{"formula": "NiAs-type MgTe", "sg": "No. 194", "case": "+1.5% shear deformation between [1-100] and [11-20]", "xc": "r2SCAN", "lowest zone-center optical phonon frequency (negative if imaginary) [cm^-1]": 92.34, "average high-frequency dielectric constant": 7.589, "n∞ (orientational average)": 2.755}
{"formula": "tantalum aluminum silicide (Ta2Al3Si)", "sg": "No. 69", "xc": "PBEsol", "lowest zone-center optical phonon frequency (negative if imaginary) [cm^-1]": 69.20}
{"formula": "Si5GeSn4", "sg": "R3m", "case": "at 1 GPa", "xc": "MACE-MPA-0 (machine-learned potential)", "lowest zone-center optical phonon frequency (negative if imaginary) [cm^-1]": 36.97}
{"formula": "silver indium tin sulfide (AgInSnS4)", "sg": "No. 82", "xc": "PET-OMat-S (machine-learned potential)", "lowest zone-center optical phonon frequency (negative if imaginary) [cm^-1]": 49.79, "direction-averaged lattice contribution to the thermal conductivity at 300 K [W m-1 K-1]": 2.326, "lattice thermal conductivity perpendicular to the c axis at 300 K [W m-1 K-1]": 2.258, "c-axis lattice thermal conductivity at 300 K [W m-1 K-1]": 2.463, "average lattice thermal conductivity of the isotopically pure crystal at 300 K [W m-1 K-1]": 2.338}